Simulation summary

r2SCAN+rVV10 run on CuBaSi2P3 (P21/m, monoclinic), Al_Si, 1/8 substitution finished: substitution energy = 0.10 eV
TM run on Lu2Ru2O7 (Fd-3m), Pb substituting for Ru, 1 in 8 (remark: doubtful: it includes the strain energy of another functional's geometry) finished: substitution energy = 0.34 eV